Compound & System & Method & Remark & Result \\
\hline
reaction RhCp(CO)2* → Rh(cyclo[CCHCHCHCH])(CO)2* + H* on Rh(111) precovered with 5.7 CO per nm² & 1.57 nm² cell & optB88-vdW//rev-vdW-DF2 & this method puts whole depositions too far uphill & surface reaction energy ΔE, each adsorbate in its own cell -0.34 eV \\
amorphous Si$_3$N$_4$ film surface with NH$_2$ and NH site densities of 4.3 and 4.3 nm⁻², respectively & reaction [C2H3O2]* + Ru(cymene)(chd) → [C2H3O2]Ru(cymene)* + chd (Ru(cymene)(chd) = (1,3-cyclohexadiene)(p-cymene)ruthenium) at a full inhibitor layer of acetic acid (bound by AcOH + NH2* → C2H3O2* + NH3; 4.3 per nm²), 1.16 nm² cell & rev-vdW-DF2//r2SCAN+rVV10 & not checked against measurements; its edge-sharing tetrahedra may be unusually reactive; one patch of a glass that a learned potential made; the slab has a lower form & ΔE$_{rxn}$ (separated reactants → separated products) 2.20 eV \\
H-capped silicon (100)-(2×1) surface, one H on each atom of the dimers & reaction MoOF4 → MoOF3* + F* (opening one of the surface's Si-Si bonds), 1.18 nm² cell & HSE06-D3(BJ)//r2SCAN+rVV10 & not checked against measurements & reaction energy from the separated reactants to the adsorbed products -0.61 eV \\
CH$_3$CH(CH$_3$)CH$_2$C(CH$_3$)CH$_3$* → CH$_3$CH(CH$_3$)CHC(CH$_3$)CH$_3$* + H* on Ru(10$\bar{1}$1) & - & rev-vdW-DF2 & not checked against measurements & surface reaction energy ΔE, each adsorbate in its own cell -0.65 eV \\